DFT results

N12 gives W_{Ti}⁰ in Ta₃WTi₂C₆ in P-1 (supercell of 24 atoms) an electronic DOS in a window of about ±0.4 eV centered on the Fermi energy of 0.322 states/eV per atom. BEEF-vdW predicts that Pt2NiAl3 in P-4m2 has an electronic DOS in a window of about ±0.4 eV centered on the Fermi energy of 0.500 states/eV per atom. SCAN+rVV10 gives Ir_{Mo} in A15 trimolybdenum silicide in Pm-3n (sublattice concentration 1/24) an electronic DOS in a window of about ±0.4 eV centered on the Fermi energy of 0.491 states/eV per atom. r2SCAN meta-GGA predicts that O_{N} in ZrTiN in Pmn2₁ (sublattice concentration 1/8) has an electronic DOS in a window of about ±0.4 eV centered on the Fermi energy of 0.485 states/eV per atom. HSE06 hybrid DFT gives Ti_{Co}⁰ (8-fold site) in Ti₂Co₄Al₃ in P-3m1 (supercell of 36 atoms) an electronic DOS in a window of about ±0.4 eV centered on the Fermi energy of 0.238 states/eV per atom, a spin polarization near EF of 68.86 %, a net magnetic moment of the simulation cell (spin only) of 20.99 μB and a maximum local spin moment of 1.672 μB. vdW-DF2 predicts that a neutral Sc-on-Co antisite in Sc5Co2Te in Fmmm (32-atom cell) has an electronic DOS in a window of about ±0.4 eV centered on the Fermi energy of 1.106 states/eV per atom. r2SCAN meta-GGA predicts that MnRh₆SiAs₃ in P-6m2 has an electronic DOS in a window of about ±0.4 eV centered on the Fermi energy of 0.436 states/eV per atom, a spin polarization near EF of -8.43 % and a maximum local spin moment of 4.497 μB. DFT-LDA predicts that Te_{Se} (site 1 of 3) in Sc₆SbSe₅ in C2/m (sublattice concentration 1/20) has an electronic DOS in a window of about ±0.4 eV centered on the Fermi energy of 0.605 states/eV per atom. r2SCAN+SOC predicts that Zn_{Ta} (6-fold site) in ε-tantalum nitride in P-62m (sublattice concentration 1/18) has an electronic DOS in a window of about ±0.4 eV centered on the Fermi energy of 0.152 states/eV per atom. r2SCAN+SOC gives Ta₅W₄Pd in P4/mmm an electronic DOS in a window of about ±0.4 eV centered on the Fermi energy of 0.722 states/eV per atom. r2SCAN-L gives Bi_{In} in rock-salt indium arsenide in Fm-3m (sublattice concentration 1/16) an electronic DOS in a window of about ±0.4 eV centered on the Fermi energy of 0.514 states/eV per atom. DFT (PBEsol) gives PtCoAl₃ in P2₁/m an electronic DOS in a window of about ±0.4 eV centered on the Fermi energy of 0.515 states/eV per atom.